Simulation summary

single Os atom adsorbed on monolayer 1T-HfS2 by rev-vdW-DF2 (remark: the same calculation in r2SCAN+rVV10 missed its lab check on barriers; assumes that the spin changes freely along the path) -> Ea for hopping along the fast-diffusion direction 0.563 eV
a single Fe adatom on W(211) by r2SCAN+rVV10 (remark: this method missed its lab check on barriers; the slab's magnetism may be an artefact) -> Ea for hopping along the fast-diffusion direction 0.577 eV, hopping diffusion barrier along the second easiest direction 1.627 eV, energy barrier for the exchange mechanism with a surface atom 2.173 eV
isolated Mn adatom on Ag(110) by RPBE (remark: the same calculation in r2SCAN+rVV10 missed its lab check on barriers) -> Ea for hopping along the fast-diffusion direction 0.157 eV, hopping diffusion barrier along the second easiest direction 0.845 eV, energy barrier for the exchange mechanism with a surface atom 0.109 eV
isolated Mn_ad on Ta(110) (biaxial tension, ε = 1.5%) by r2SCAN+rVV10 (remark: not checked against measurements) -> Ea for hopping along the fast-diffusion direction 0.332 eV
isolated Sb adatom on Pt(111) by r2SCAN+rVV10 (remark: this method missed its lab check on barriers; the program warned about an electronic state) -> Ea for hopping along the fast-diffusion direction 0.289 eV
isolated Cr adatom on Al(100) by r2SCAN+rVV10 (remark: this method missed its lab check on barriers) -> Ea for hopping along the fast-diffusion direction 0.672 eV, energy barrier for the exchange mechanism with a surface atom 0.435 eV
isolated Zr adatom on Mo(211) by RPBE (remark: the same calculation in r2SCAN+rVV10 missed its lab check on barriers) -> Ea for hopping along the fast-diffusion direction 0.396 eV, hopping diffusion barrier along the second easiest direction 2.297 eV, energy barrier for the exchange mechanism with a surface atom 1.370 eV
isolated Pt adatom on Ru(10-10) by PBEsol (remark: the same calculation in r2SCAN+rVV10 missed its lab check on barriers) -> Ea for hopping along the fast-diffusion direction 0.445 eV, hopping diffusion barrier along the second easiest direction 1.263 eV, energy barrier for the exchange mechanism with a surface atom 2.049 eV